Simulation summary

[r2SCAN meta-GGA] amorphous In-Sn oxide (In:Sn = 1:1) (remark: a learned potential made the glass; not checked against measurements): proportion of O atoms with CN = 2 = 1 %, proportion of O atoms with CN = 3 = 70 %, proportion of O atoms with CN = 4 = 28 %, proportion of O atoms with CN = 5 = 0 %
[r2SCAN meta-GGA] amorphous In-Ga-Zn-O (In:Ga:Zn = 1:3:2) (remark: a learned potential made the glass): proportion of O atoms with CN = 2 = 1 %, proportion of O atoms with CN = 3 = 68 %, proportion of O atoms with CN = 4 = 31 %, proportion of O atoms with CN = 5 = 0 %